Computed values

amorphous Si3N4 with 4.3 NH2 and 4.3 NH per nm², reaction [C6H5O]* + MoO2Cl2 → Cl* + [C6H5O]MoO2Cl at a full inhibitor layer of phenol (bound by phenol → C6H5O* + H*; 1.7 per nm²), less one molecule per cell,, 1.16 nm² cell, gas at 10 Pa; transition-state theory on HSE06-D3(BJ)//r2SCAN+rVV10 (remark: not checked against measurements; its edge-sharing tetrahedra may be unusually reactive; one patch of a glass that a learned potential made; the slab has a lower form; with estimated vibrations); common logarithm of the net per-site reaction rate in s⁻¹ at 250 °C, competition from other reactions ignored -8.1; common logarithm of the net per-site reaction rate in s⁻¹ at 400 °C, competition from other reactions ignored -5.5; common logarithm of the net per-site reaction rate in s⁻¹ at 550 °C, competition from other reactions ignored -4.7
reaction MoH(Cp)* → MoH* + (Cp)* on Mo(110); rev-vdW-DF2 (remark: this method puts whole depositions too far uphill); ΔE of reaction with adsorbates at infinite separation 0.19 eV
interstitially dissolved F at the (103)[010] symmetric tilt boundary in C11b MoSi2, solute coverage of one atom per 0.99 nm²; r²SCAN (remark: not checked against measurements); interstitial segregation energy from bulk MoSi2 at the lowest-energy segregation site (negative if exothermic) -1.62 eV
low-cristobalite SiO2 (101) facet terminated by single silanols at 4.9/nm², surface O atom (bonded to H and Si, and to Hf of the adsorbate; 0.1 Å below the adsorbate-free surface's top heavy atom) beside the adsorbed product of the step La-O-H* + HfCl4 → La-O-HfCl3* + HCl (earlier: LaCp3 binds at O-H and loses Cp as CpH, then H2O replaces the grafted group's Cp with OH, releasing CpH (twice)), surface coverage 0.61 nm⁻²; r2SCAN+rVV10 (remark: the product may have lower forms); O-H bond distance 0.97 Å; O-Si bond distance 1.67 Å; length of the O-Hf bond to the adsorbed species 2.35 Å
the second transition state in the aqueous cleavage of the Si-O bond of Si(OH)2-O in the ring Si(OH)2O(Si(OH)2O)3 (a cluster model of SiO2) by HF with H3O⁺, 3 further explicit waters, etchant at 1 mol/L, its parts already together, associative path; at this point: H transfer; ωB97M-V/SMD//B3LYP-D4; Wiberg bond index of the Si–O bond to the leaving group 0.58; q_IAO(central Si) 1.94 e; IAO charge on the leaving O -1.03 e
gaseous IrHF⁻, triplet, anion of: fluorohydridoiridium; B2GP-PLYP-D3(BJ)//ωB97X-D3(BJ) (remark: the singlet is spin-contaminated, so the true gap is probably about twice this); triplet-to-singlet electronic energy change 0.46 eV
bare β-Ga2O3(010), surface Ga atom (bonded to 6 O; 1.5 Å below the surface's top heavy atom; one of 4 alike); r2SCAN+rVV10 (remark: the surface is metastable, as it has a lower form); length of the shortest gallium–oxygen bond 1.85 Å; Ga-O bond length (max) 2.21 Å
bare (101)-oriented anatase TiO2 surface, etch step COF2(g) → COF (on 1 O and 1 Ti) + F (on 1 Ti) (COF2 breaking its C-F bond), simulation box with 1.16 nm² in-plane area; r2SCAN+rVV10; ZPE correction to the reactant adsorption energy 0.04 eV; zero-point vibrational energy (ZPVE) contribution to the reaction energy from isolated reactants to product 0.03 eV
gaseous ZrCl3(NSi2H6)⁻, doublet, anion of: trichloro(disilylamido)zirconium; ωB97X-D3(BJ); zirconium–chlorine distance (centre to ligand) 2.436 Å; zirconium–nitrogen distance 2.106 Å; Cl-Zr-Cl bond angle (min.) 102 degrees; largest angle subtended at Zr by two Cl atoms 129 degrees; min ∠Cl-Zr-N 94 degrees; widest Cl–Zr–N angle 130 degrees
H at an interstitial site in amorphous In-Ga-Zn oxide (In:Ga:Zn = 1:1:4 at. ratio), realization no. 3 of the 156-atom cell; r2SCAN + transition-state theory (remark: a learned potential made the glass; the activation energy is too high, to judge by measurements); log10 D (cm²/s) at 100 °C, q = +1 -16.6; log10 D (cm²/s) at 200 °C, q = +1 -13.5; log10 D (cm²/s) at 300 °C, q = +1 -11.5; log10 D (cm²/s) at 400 °C, q = +1 -10.1
In-Ga-O in the amorphous phase (In:Ga at. ratio 1:2), O atom (of those within 4 Å) whose 1s level changes most at interstitial H (charge -1); r²SCAN (remark: such values missed their lab check; a learned potential made the glass; some sites include a lasting rearrangement of the glass; most sites probably have a lower form); ¹⁷O NMR quadrupolar coupling magnitude abs(C_Q), averaged over 8 sites 4.62 MHz; 8-site minimum of the magnitude of C_Q = eQV_zz/h for O-17 2.61 MHz; 8-site maximum of the magnitude of C_Q = eQV_zz/h for O-17 5.96 MHz; site-to-site variation in the absolute ¹⁷O quadrupole coupling constant C_Q (1σ, 8 sites) 1.43 MHz
the reaction SiH(CH3)2* → SiHCH3* + CH3* on W(110); r2SCAN+rVV10//rev-vdW-DF2 (remark: not checked against measurements); ΔE of reaction with adsorbates at infinite separation -0.92 eV